Calculations on BaCaOS (No. 186) with DFT-LDA yield a volume of 24.3 Å3/atom.